Simulation summary

Task: estimate the LAK on r2SCAN geometries result for an O atom (bonded to 2 In and 1 Zn at 1.89 to 2.12 Å) in non-crystalline InGaZnO4 (sample 6, generated by quenching, no defect introduced) (remark: such values missed their lab check; a learned potential made the glass).
Answer: ¹⁷O QCC (C_Q) -3.80 MHz